harmonic transition-state theory on rev-vdW-DF2 gives MoO₂(NH₃)Cl(ad) → MoO₂(NH₃)(ad) + Cl(ad) on β-Mo₂N(001) (Mo/N-terminated) (remark: this method missed its lab check on barriers; the barrier may be too low, as DFT didn't follow the whole path) a log10 of the forward rate constant in s⁻¹ (200 °C) of 8.1, a log10 of the forward rate constant in s⁻¹ (300 °C) of 8.9, a log10 of the forward rate constant in s⁻¹ (400 °C) of 9.5 and a log10 of the backward rate constant in s⁻¹ (300 °C, per site at unit coverages) of 5.3.

harmonic transition-state theory on optB88-vdW//rev-vdW-DF2 predicts that the reaction CCHCHCHCHC* → 2 CHCHC* on Ru(10-15) (remark: the same calculation in rev-vdW-DF2 missed its lab check on barriers) has a log10 of the forward rate constant in s⁻¹ (200 °C) of 5.5, a log10 of the forward rate constant in s⁻¹ (300 °C) of 6.8, a log10 of the forward rate constant in s⁻¹ (400 °C) of 7.7 and a log10 of the backward rate constant in s⁻¹ (300 °C, per site at unit coverages) of 5.0.

HSE06-D3//r2SCAN+rVV10 gives benzotriazole adsorbed on bare monoclinic ZrO2(-111) (adsorbed as the whole molecule, 0.75 per square nanometre) an adsorption energy (negative if bound) of -1.73 eV.

HSE06 hybrid DFT predicts that carbon on the phosphorus site (C_P) in InP (lowest formation energy configuration for each q) has a relaxation volume (charge -1, Fermi level at the valence band top) of -22.5 Å³, a relaxation volume (charge -1, Fermi level at the conduction band bottom) of -36.6 Å³, a slope of the formation energy with tensile biaxial strain in the (001) plane (charge -1, Fermi level at the valence band top) of 90 meV/% and a slope of the formation energy with tensile strain under uniaxial stress along [110] (charge -1, Fermi level at the valence band top) of 45 meV/%.

harmonic transition-state theory on rev-vdW-DF2 predicts that MoCl* dissociation to Mo* and Cl* on Mo(110) at a preadsorbed I coverage of 6.2 nm⁻² (1.12 nm² surface supercell) (remark: this method missed its lab check on clean surfaces' barriers; the barrier may be too high, as the path starts above the reactants' lowest state) has a log10 of the forward rate constant in s⁻¹ (200 °C) of 5.3, a log10 of the forward rate constant in s⁻¹ (300 °C) of 6.4, a log10 of the forward rate constant in s⁻¹ (400 °C) of 7.2 and a log10 of the backward rate constant in s⁻¹ (300 °C, per site at unit coverages) of 4.8.

r2SCAN+rVV10 gives a freestanding (-111)-oriented monoclinic HfO₂ (P21/c) thin film with a thickness of 5 cation layers (H₂O adsorbed on both faces, 2 per 44 Å² on each) (remark: not checked against measurements) an effective coordination number in cation layer 1 (counted from the surface, mean of both faces) of 6.5, an effective coordination number in cation layer 2 (counted from the surface, mean of both faces) of 6.8 and an effective coordination number in cation layer 3 (counted from the surface, mean of both faces) of 6.7.

r2SCAN meta-GGA predicts that an In atom (bonded to 7 O; 2.69 Å from the defect) at interstitial H (charge +1; as a hydroxyl; nearest metals In at 2.6 Å, In at 2.7 Å, In at 2.7 Å, In at 3.0 Å and Ga at 3.0 Å) in a-In-Ga-O (cation ratio In:Ga = 1:1) (remark: such values missed their lab check, which had only other elements; a learned potential made the glass; includes a lasting rearrangement of the glass) has a quadrupole coupling C_Q of ¹¹⁵In of -198 MHz and a field-gradient asymmetry η of 0.71.

PBEsol (partly with r2SCAN force constants) + T-matrix and Boltzmann transport predicts that a substitutional barium dopant (Ba_C) in cubic diamond (C) (neutral point defects, number density 1·10²⁰ cm⁻³) (remark: the same calculation in r2SCAN missed its lab check; from a small supercell, whose images affect the defect strongly) has a lattice thermal conductivity at 300 K (free paths limited by boundaries to 20 nm) of 58.0 W/(m K), a lattice thermal conductivity at 300 K (free paths limited by boundaries to 100 nm) of 139 W/(m K) and a lattice thermal conductivity at 300 K (free paths limited by boundaries to 1000 nm) of 232 W/(m K).

r2SCAN+rVV10 predicts that single W atom on free-standing monolayer 1H-MoS₂ with a V_MoS3 vacancy complex (one Mo and three neighbouring S, cut from the upper face) (remark: this method missed its lab check) has a binding energy (at its deepest site, against the free atom, positive if bound) of 9.04 eV, an energy relative to the free atom (at the transition state for passing through) of -8.56 eV, an energy relative to bulk W (at its deepest site) of -0.68 eV, an energy relative to bulk W (at the transition state for passing through) of -0.20 eV, an energy relative to an adatom on the pristine sheet (at its deepest site) of -7.11 eV and an energy relative to an adatom on the pristine sheet (at the transition state for passing through) of -6.63 eV.

harmonic transition-state theory on r2SCAN+rVV10//rev-vdW-DF2 gives the reaction CCHCC* → CCHC* + C* on Ir(211) (remark: the same calculation in rev-vdW-DF2 missed its lab check on barriers) a log10 of the forward rate constant in s⁻¹ (200 °C) of -3.0, a log10 of the forward rate constant in s⁻¹ (300 °C) of -0.2, a log10 of the forward rate constant in s⁻¹ (400 °C) of 1.8 and a log10 of the backward rate constant in s⁻¹ (300 °C, per site at unit coverages) of -4.8.

r2SCAN+rVV10 predicts that the tetragonal polymorph of Hf₀.₅Zr₀.₅O₂ (P42/nmc) with silicon replacing 6.25% of the host cations (+3% biaxial strain relative to the polar phase's (111) plane, lowest-energy orientation for this phase, one Hf₁₅Zr₁₅Si₂O₆₄ SQS cell) (remark: not checked against measurements; the tetragonal cell is distorted, and is tetragonal only on average) has a shortest edge of the pseudocubic cell of 5.068 Å, a middle edge of the pseudocubic cell of 5.157 Å and a longest edge of the pseudocubic cell of 5.236 Å.

transition-state theory on optB88-vdW//r2SCAN+rVV10 (no better than guessing on published processes) gives the initial uptake of (cyclopentadienyl)tris(dimethylamido)hafnium with no inhibitor on bare Cu(111) versus amorphous Si2N2O with 1.7 NH2, 3.4 OH and 3.4 NH per nm² (precursor partial pressure 10 Pa) (remark: r2SCAN+rVV10 missed its lab check on sticking probabilities; first steps on ideal surfaces, not a film's selectivity; one patch of a glass that a learned potential made; the slab has a lower form; this approach missed its lab check on selectivity; uptake on Cu(111) may be too high) a log10 of the uptake rate on Cu(111) over that on Si2N2O (150 °C) of -0.1, a log10 of the uptake rate on Cu(111) over that on Si2N2O (250 °C) of -0.8 and a log10 of the uptake rate on Cu(111) over that on Si2N2O (350 °C) of -1.6.